{"formula": "bare (001) face of TiSi2 in the C54 structure (Strukturbericht notation)", "case": "full inhibitor layer of butylphosphonic acid (bound by BuPO3H2 → PC4H10O3* + H*), 1.57 nm² supercell, coverage of 3.8 molecules/nm²", "xc": "r2SCAN+rVV10", "remark": "sensitive to the site; some protons have moved; the slab has a lower form", "mean O–Ti bond distance between adsorbate and surface [angstrom]": 1.99, "mean O–Si bond distance between adsorbate and surface [angstrom]": 1.73, "mean Bader charge summed over the atoms of a molecule's largest adsorbed fragment [e]": -0.76, "change in the surface-normal dipole moment per cell compared with the uninhibited surface, positive if its positive end is on the vacuum side [e Å]": 0.33}
{"formula": "amorphous TiO2 with 4.1 OH/nm²", "case": "full inhibitor layer of ethanol (bound by EtOH + OH* → C2H5O* + H2O), 1.46 nm² supercell, coverage of 4.1 molecules/nm²", "xc": "r2SCAN+rVV10", "remark": "one patch of a glass that a learned potential made; sensitive to the site", "mean O–Ti bond distance between adsorbate and surface [angstrom]": 1.95, "mean Bader charge summed over the atoms of a molecule's largest adsorbed fragment [e]": -0.55, "change in the surface-normal dipole moment per cell compared with the uninhibited surface, positive if its positive end is on the vacuum side [e Å]": 1.03}
{"formula": "bare TiN(100)", "case": "inhibitor layer of CF3COOH (bound by CF3COOH → C2O2F3* + ½ H2), 1.78 nm² cell, 0.6 molecules per nm²", "xc": "r2SCAN+rVV10", "mean O–Ti bond distance between adsorbate and surface [angstrom]": 2.12, "mean Bader charge summed over the atoms of a molecule's largest adsorbed fragment [e]": -0.81, "change in the surface-normal dipole moment per cell compared with the uninhibited surface, positive if its positive end is on the vacuum side [e Å]": -0.62}